Computed values

r²SCAN on r²SCAN+rVV10 geometries predicts that a surface Mo atom (bonded to 10 Mo, and to 2 C and Ru of the adsorbate; 0.1 Å below the adsorbate-free surface's top heavy atom) beside intact adsorbed tricarbonyl(1,3-cyclohexadiene)ruthenium on bare Mo(110) surface (coverage 0.89 per nm²) has a net Bader charge of the molybdenum atom in the ground state of 0.33 e and a Bader charge on Mo in the core-hole state, including the charge of the hole of -0.14 e. r2SCAN gives a Ga atom (bonded to 4 O; 3.43 Å from the defect) at an O vacancy holding one H (charge +1; as H on metal; the missing O was bonded to 2 In and 1 Ga; nearest metals Ga at 1.9 Å, In at 2.0 Å, In at 2.1 Å, Ga at 3.4 Å and In at 3.6 Å) in amorphous In-Ga oxide (In:Ga = 2:1) (remark: such values missed their lab check; a learned potential made the glass) a ⁷¹Ga C_Q of -11.4 MHz and an EFG asymmetry parameter η of 0.83. r²SCAN + Landauer transport gives C at the Σ7 (321)[-111] symmetric tilt grain boundary in fcc Rh (interstitial, 1.23 solute atoms per nm²) (remark: this method missed its lab check on pure metals' clean boundaries; may not be converged) an excess specific resistance relative to the clean boundary of -0.010 fΩ m², a specific resistance of 0.493 fΩ m², an average electron reflection coefficient of 53.3 % and a Landauer conductance per unit area of 1.080 ×10¹⁵ S/m². PBEsol gives the step along [-12-10] on the (10-10) surface of Ru (space group P63/mmc) (unreconstructed, terrace ending in a close pair of planes, one layer high, from the vicinal (30-31) surface with terraces 12.7 Å wide, second lowest-energy edge termination in PBEsol, whose least coordinated atom is Ru with 6 neighbours, for the Ru atom with 11 neighbours within 3.15 Å) a z − z_bulk (z along the outward normal of the vicinal surface) of 0.00 Å, an average bond length change relative to bulk of -1.3 % and an occupied d-band center relative to the Fermi level of -3.38 eV. HSE06 on r²SCAN+rVV10 geometries predicts that tetragonal (P42/nmc) ZrO2 co-doped with Al on 12.5% and Ti on 6.25% of the cation sites, with compensating vacancies on 3.12% of the O sites (stress-free, one quasi-random Zr26Al4Ti2O62 cell) (remark: not checked against measurements) has a top of the occupied states relative to that of the polar Pca2_1 phase, anion-aligned of -0.16 eV and a ΔEC relative to the polar Pca21 phase (aligned at the anions) of 0.21 eV. PW6B95-D3(BJ)//ωB97X-D3(BJ) predicts that the reactant complex of the gas-phase abstraction CuI + H → Cu + HI (doublet) (remark: not checked against measurements) has an enthalpy change from the free reactants at 298 K of -119.8 kJ/mol. transition-state theory on optB88-vdW//r²SCAN+rVV10 (no better than guessing on published processes) gives the initial uptake of tricarbonyl(trimethylenemethane)ruthenium after the inhibitor aniline (100 Pa; a full layer wherever it stays) on bare NiSi(010), in the setting Pnma, whose b is the shortest axis versus amorphous SiO2 with 4.1 OH per nm² (precursor at 10 Pa) (remark: r2SCAN+rVV10 missed its lab check on sticking probabilities; first steps on ideal surfaces, not a film's selectivity; one patch of a glass that a learned potential made; the limits are for a further step that takes 1 s or no time; the reference surface relaxed to a lower form; the slab has a lower form; this approach missed its lab check on selectivity; uptake on NiSi(010) is rough) a lower end of the estimated range of log10 of the NiSi(010) versus SiO2 uptake-rate ratio at 150 °C of -19.1, a lower end of the estimated range of log10 of the NiSi(010) versus SiO2 uptake-rate ratio at 250 °C of -18.3, a lower end of the estimated range of log10 of the NiSi(010) versus SiO2 uptake-rate ratio at 350 °C of -17.6, an upper estimate of the log10 relative uptake rate, NiSi (010) versus SiO2, at 150 °C of -8.5, an upper estimate of the log10 relative uptake rate, NiSi (010) versus SiO2, at 250 °C of -5.0 and an upper estimate of the log10 relative uptake rate, NiSi (010) versus SiO2, at 350 °C of -2.3. r2SCAN gives an In atom (neighbours O at 2.12, 2.15, 2.15 and 2.26 Å; H at 1.79 Å; nearest metal Ga at 3.08 Å; 1.79 Å from the defect) at an O vacancy holding one H (charge +1; as H on metal; the missing O was bonded to 4 In; nearest metals In at 2.0 Å, In at 2.3 Å, In at 2.6 Å, In at 2.6 Å and In at 3.5 Å) in amorphous InGaZnO_x (In/Ga/Zn molar ratio 4/1/1) (remark: not checked against measurements; a learned potential made the glass; without the cell's charged background, about 0.2 eV higher per unit of positive charge; with the core hole its sign may differ) an initial-state In 1s binding energy relative to the average for indium in the defect-free film of 0.27 eV and an initial-state ΔBE(In 1s) vs. the same atom without the defect of 0.41 eV. r2SCAN gives the recoil ejection of O from the surface of bare MgO(100) (kick along the outward normal to the O atom, which has 5 O-Mg bonds to the surface and is outermost, 1.41 nm² cell at 0 K) a mean length of its O-Mg bonds to the surface (before the kick) of 2.10 Å, a Bader charge on the kicked O atom before the kick of -1.67 e and a pre-recoil average Bader net charge of the magnesium atoms bonded to it of 1.67 e. r²SCAN+rVV10 predicts that molybdenum adatom on freestanding polycrystalline-type graphene with a 21.8° tilt grain boundary of pentagon-heptagon (5-7) dislocations (remark: this method missed its lab check) has an E_sheet + E_free atom − E_sheet+atom at the most stable site of 0.64 eV, a transition-state energy for penetration relative to the free atom of 4.05 eV, a relative energy of the deepest site (zero: Mo atom in its bulk) of 5.36 eV, a formation energy of the pass-through transition state, referenced to bulk Mo of 10.04 eV, a ΔE_min (ref. adatom on pristine sheet) of -0.34 eV and an energy relative to an adatom on the pristine sheet at the transition state for passing through of 4.35 eV. ωB97M-V//ωB97X-D3(BJ) predicts that the gas-phase reaction Mo(CO)5 + SiF(OH)(OSiH3)2 → MoH(OSiF(OSiH3)2)(CO)5 (second reactant: a molecular model of a silanol beside a fluoride; surface modeled: silica) (remark: not checked against measurements; the product's new H bridges the metal and a ligand's carbon) has a 298 K reaction enthalpy of -0.5 kJ/mol, a ΔGr at 1 bar and 100 °C of 70.9 kJ/mol, a ΔGr at 1 bar and 200 °C of 90.9 kJ/mol, a ΔGr at 1 bar and 300 °C of 110.9 kJ/mol and a ΔGr at 1 bar and 400 °C of 130.8 kJ/mol. r²SCAN ΔSCF on r²SCAN+rVV10 geometries predicts that a Y atom (bonded to 15 C, and to O of the surface) of intact adsorbed Y(MeCp)3 on silanol-terminated SiO2 (α-cristobalite, (101) face) with 4.9 single ≡Si–OH sites per nm² (coverage 0.61 per nm²) (remark: its lab check passed, but had no case like this; its calibration, in a metal, may not carry over; less sure for a transition metal in a compound) has an Y 3d5/2 core-level binding energy (CLBE, from the surface's pre-adsorption vacuum level, aligned to one measured peak) of 162.03 eV.